the reaction RhCl(CO)2* → Rh(CO)2* + Cl* on Rh(211) precovered with 7.5 NH per nm², 1.07 nm² cell by harmonic transition-state theory on RPBE//rev-vdW-DF2 (remark: the layer rearranges into a higher form than its reference, and a lower one may exist; an adsorbed state may be short-lived; may be too fast, as any rise to the separated fragments isn't counted) -> log10 of the forward rate constant in s⁻¹ at 200 °C 12.5, log10 of the forward rate constant in s⁻¹ at 300 °C 12.5, log10 of the forward rate constant in s⁻¹ at 400 °C 12.5
splitting of CH3N(CH2)CH2CH2N(CH3)CH3* into CH3N(CH3)CH2CH2NCH3* and CH2* on the NiAl(100) surface with aluminum as the outermost layer by harmonic transition-state theory on optB88-vdW//rev-vdW-DF2 (remark: the same calculation in rev-vdW-DF2 missed its lab check on barriers; the program warned about an electronic state) -> log10 of the forward rate constant in s⁻¹ at 200 °C 5.2, log10 of the forward rate constant in s⁻¹ at 300 °C 6.8, log10 of the forward rate constant in s⁻¹ at 400 °C 7.9, log10 k_b (s⁻¹ per site, unit coverages) at 300 °C -4.6
reaction Cu(hfac)(vtms)* → Cu(vtms)* + hfac* on Al-terminated θ-CuAl2(001) precovered with 13.7 H per nm², 1.83 nm² cell, hfac: hexafluoroacetylacetonate, vtms: vinyltrimethylsilane, SiC5H12 by harmonic transition-state theory on optB88-vdW//rev-vdW-DF2 (remark: the same calculation in rev-vdW-DF2 missed its lab check on clean surfaces' barriers; the surface itself rearranges; the layer rearranges into a higher form than its reference, and a lower one may exist; it may split as it lands; may include a further rebuilding of the surface; may be too fast, as any rise to the separated fragments isn't counted) -> log10 of the forward rate constant in s⁻¹ at 200 °C 12.5, log10 of the forward rate constant in s⁻¹ at 300 °C 12.5, log10 of the forward rate constant in s⁻¹ at 400 °C 12.5
reaction Si2Cl6* → 2 SiCl3* on Co/Si-terminated CoSi(100) precovered with 2.6 Me-amd per nm², 1.56 nm² cell, Me-amd: N,N'-dimethylacetamidinate by harmonic transition-state theory on r²SCAN+rVV10//rev-vdW-DF2 (remark: the same calculation in rev-vdW-DF2 missed its lab check on clean surfaces' barriers; the barrier may be too high, as the path starts above the reactants' lowest state; the barrier may be too low, as DFT didn't follow the whole path; the slab's lower magnetic state isn't used; may be too fast, as any rise to the separated fragments isn't counted) -> log10 of the forward rate constant in s⁻¹ at 200 °C -3.4, log10 of the forward rate constant in s⁻¹ at 300 °C -0.3, log10 of the forward rate constant in s⁻¹ at 400 °C 1.8, log10(reaction probability per collision from the gas) at 300 °C, site blocking by the layer ignored -6.1
cleavage of AlCl3F* into AlCl2F* + Cl* on a D0₂₃ ZrAl3(110) slab terminated by Al by harmonic transition-state theory on rev-vdW-DF2 (remark: this method missed its lab check on barriers; no saddle, as the path falls straight to the products) -> log10 of the forward rate constant in s⁻¹ at 200 °C 13.0, log10 of the forward rate constant in s⁻¹ at 300 °C 13.1, log10 of the forward rate constant in s⁻¹ at 400 °C 13.1, log10 k_b (s⁻¹ per site, unit coverages) at 300 °C 8.5
reaction Ir(MeCp)(cod)* → Ir(cyclo[C(CH2)CHCHCHCH])(cod)* + H* on Ir(100), cod: 1,5-cyclooctadiene by harmonic transition-state theory on rev-vdW-DF2 (remark: this method missed its lab check on barriers) -> log10 of the forward rate constant in s⁻¹ at 200 °C 7.9, log10 of the forward rate constant in s⁻¹ at 300 °C 8.8, log10 of the forward rate constant in s⁻¹ at 400 °C 9.4, log10 γ at 300 °C, γ = reaction probability per gas-surface collision 0.0
the reaction Ru(CH2CHCH2)2(cod)* → Ru(CH2CHCH2)(CH2CHCH)(cod)* + H* on Ru(0001) precovered with 7.5 NH per nm², 1.59 nm² cell, cod: 1,5-cyclooctadiene by harmonic transition-state theory on RPBE//rev-vdW-DF2 (remark: the layer has a lower arrangement that the search missed; may be too fast, as any rise to the separated fragments isn't counted; the reactant is unbound in this method, so this means little) -> log10 of the forward rate constant in s⁻¹ at 200 °C 2.2, log10 of the forward rate constant in s⁻¹ at 300 °C 4.0, log10 of the forward rate constant in s⁻¹ at 400 °C 5.3
the reaction CH3OH* → CH2OH* + H* on Mo(321) precovered with 7.2 Cl per nm², 1.11 nm² cell by harmonic transition-state theory on RPBE//rev-vdW-DF2 -> log10 of the forward rate constant in s⁻¹ at 200 °C -1.3, log10 of the forward rate constant in s⁻¹ at 300 °C 1.2, log10 of the forward rate constant in s⁻¹ at 400 °C 2.9, log10 k_b (s⁻¹ per site, unit coverages) at 300 °C 4.5, log10(reaction probability per collision from the gas) at 300 °C, site blocking by the layer ignored -15.3
*SiCl2F2 → *SiClF2 + *Cl on the Si/Ti-terminated Ti5Si3(0001) facet by harmonic transition-state theory on optB88-vdW//rev-vdW-DF2 (remark: the same calculation in rev-vdW-DF2 missed its lab check on barriers; the program warned about an electronic state; the barrier may be too low, as DFT didn't follow the whole path; it probably has a faster way to split) -> log10 of the forward rate constant in s⁻¹ at 200 °C 10.3, log10 of the forward rate constant in s⁻¹ at 300 °C 10.8, log10 of the forward rate constant in s⁻¹ at 400 °C 11.1, log10 k_b (s⁻¹ per site, unit coverages) at 300 °C -4.8, log10 γ at 300 °C, γ = reaction probability per gas-surface collision 0.0
reaction AlH(CH3)2* → AlH(CH3)* + CH3* on Al-terminated RuAl(100) precovered with 2.5 Me-amd per nm², 1.61 nm² cell, Me-amd: N,N'-dimethylacetamidinate by harmonic transition-state theory on RPBE//rev-vdW-DF2 -> log10 of the forward rate constant in s⁻¹ at 200 °C 4.0, log10 of the forward rate constant in s⁻¹ at 300 °C 5.6, log10 of the forward rate constant in s⁻¹ at 400 °C 6.8, log10 k_b (s⁻¹ per site, unit coverages) at 300 °C 6.3, log10(reaction probability per collision from the gas) at 300 °C, site blocking by the layer ignored -12.8
reaction Al(CH3CH(CH2)CH3)2(acac)* → Al(CH3CH(CH2)CH3)(acac)* + CH3CH(CH2)CH3* on Al/Cu-terminated η2-CuAl(001) (axes b < c < a), acac: acetylacetonate by harmonic transition-state theory on rev-vdW-DF2 (remark: this method missed its lab check on barriers) -> log10 of the forward rate constant in s⁻¹ at 200 °C 8.2, log10 of the forward rate constant in s⁻¹ at 300 °C 9.0, log10 of the forward rate constant in s⁻¹ at 400 °C 9.5, log10 k_b (s⁻¹ per site, unit coverages) at 300 °C 2.8, log10 γ at 300 °C, γ = reaction probability per gas-surface collision 0.0
AlCl3* → AlCl2* + Cl* on Ir-precovered Al/Ir-terminated IrAl(110) (15.6 Ir/nm²), cell cross-section 1.02 nm^2 by harmonic transition-state theory on rev-vdW-DF2 (remark: this method missed its lab check on clean surfaces' barriers; an adsorbed state may be short-lived; may be too fast, as any rise to the separated fragments isn't counted) -> log10 of the forward rate constant in s⁻¹ at 200 °C 10.6, log10 of the forward rate constant in s⁻¹ at 300 °C 11.0, log10 of the forward rate constant in s⁻¹ at 400 °C 11.2
splitting of surface-bound SiH3 into surface-bound SiH2 and one hydrogen adatom on the silicon/titanium-terminated (131) face of C54 TiSi2 (a-axis shortest, c-axis longest) by harmonic transition-state theory on optB88-vdW//rev-vdW-DF2 (remark: the same calculation in rev-vdW-DF2 missed its lab check on barriers) -> log10 of the forward rate constant in s⁻¹ at 200 °C 10.0, log10 of the forward rate constant in s⁻¹ at 300 °C 10.7, log10 of the forward rate constant in s⁻¹ at 400 °C 11.1, log10 k_b (s⁻¹ per site, unit coverages) at 300 °C 9.8
the reaction SiH4* → SiH3* + H* on Si-terminated TaSi2(10-12) precovered with 3.9 N(CH3)2 per nm², 1.53 nm² cell by harmonic transition-state theory on r²SCAN+rVV10//rev-vdW-DF2 (remark: the same calculation in rev-vdW-DF2 missed its lab check on clean surfaces' barriers; the layer rearranges into a higher form than its reference, and a lower one may exist) -> log10 of the forward rate constant in s⁻¹ at 200 °C 12.8, log10 of the forward rate constant in s⁻¹ at 300 °C 12.8, log10 of the forward rate constant in s⁻¹ at 400 °C 12.9, log10(reaction probability per collision from the gas) at 300 °C, site blocking by the layer ignored -0.8
bond cleavage in adsorbed SiBrN(CH3)2 yielding SiN(CH3)2* + Br* on the Mo/Si termination of tetragonal MoSi2(110) by harmonic transition-state theory on r²SCAN+rVV10//rev-vdW-DF2 (remark: the same calculation in rev-vdW-DF2 missed its lab check on barriers; the saddle has no imaginary mode on a rigid slab) -> log10 of the forward rate constant in s⁻¹ at 200 °C 8.0, log10 of the forward rate constant in s⁻¹ at 300 °C 9.1, log10 of the forward rate constant in s⁻¹ at 400 °C 9.8, log10 k_b (s⁻¹ per site, unit coverages) at 300 °C 8.4
*CH2C(CH)N → *CHC(CH)N + *H on the Co/Si-terminated CoSi2(110) facet by harmonic transition-state theory on optB88-vdW//rev-vdW-DF2 (remark: the same calculation in rev-vdW-DF2 missed its lab check on barriers) -> log10 of the forward rate constant in s⁻¹ at 200 °C 7.4, log10 of the forward rate constant in s⁻¹ at 300 °C 8.4, log10 of the forward rate constant in s⁻¹ at 400 °C 9.2, log10 k_b (s⁻¹ per site, unit coverages) at 300 °C 10.3
the reaction Si2H6* + F* → SiH3SiH2* + HF* on Si-terminated tetragonal WSi2(112) precovered with 14.5 F per nm², 1.24 nm² cell by harmonic transition-state theory on r²SCAN+rVV10//rev-vdW-DF2 (remark: the same calculation in rev-vdW-DF2 missed its lab check on clean surfaces' barriers; the surface itself rearranges; the layer rearranges into a lower form than its reference; the layer has a lower arrangement that the search missed; the layer rearranges into a higher form than its reference, and a lower one may exist; may include a further rebuilding of the surface) -> 200 °C forward rate constant per site at unit coverages, log10(k/s⁻¹) -13.8, 300 °C forward rate constant per site at unit coverages, log10(k/s⁻¹) -9.4, 400 °C forward rate constant per site at unit coverages, log10(k/s⁻¹) -6.3
*Hf(NH3)Br → *Hf(NH2)Br + *H on the Hf/N-terminated HfN(100) facet by harmonic transition-state theory on optB88-vdW//rev-vdW-DF2 (remark: the same calculation in rev-vdW-DF2 missed its lab check on barriers; the barrier may be too low, as DFT didn't follow the whole path) -> log10 of the forward rate constant in s⁻¹ at 200 °C 10.3, log10 of the forward rate constant in s⁻¹ at 300 °C 10.6, log10 of the forward rate constant in s⁻¹ at 400 °C 10.8, log10 k_b (s⁻¹ per site, unit coverages) at 300 °C -6.3
CH3O* → HCHO* + H* on the Al-terminated Ni2Al3(10-11) surface by harmonic transition-state theory on rev-vdW-DF2 (remark: this method missed its lab check on barriers; the saddle is mainly another motion than the bond's breaking) -> log10 of the forward rate constant in s⁻¹ at 200 °C -2.7, log10 of the forward rate constant in s⁻¹ at 300 °C 0.0, log10 of the forward rate constant in s⁻¹ at 400 °C 2.0, log10 k_b (s⁻¹ per site, unit coverages) at 300 °C 0.5
reaction Si2Cl6* → 2 SiCl3* on Si-terminated PtSi(011) (axes b < a < c) precovered with 15.8 Si per nm², cell cross-section 1.58 nm^2 by harmonic transition-state theory on r²SCAN+rVV10//rev-vdW-DF2 (remark: the same calculation in rev-vdW-DF2 missed its lab check on clean surfaces' barriers; the search may have missed a lower arrangement of the layer; DFT didn't follow the whole path; may be too fast, as any rise to the separated fragments isn't counted) -> log10 of the forward rate constant in s⁻¹ at 200 °C 3.4, log10 of the forward rate constant in s⁻¹ at 300 °C 5.0, log10 of the forward rate constant in s⁻¹ at 400 °C 6.1, log10 γ at 300 °C, γ = reaction probability per gas-surface collision -7.1